Simulation summary

1. BaGeO6Os (P-31c): r2SCAN energy relative to the P312 order -0.486 meV/atom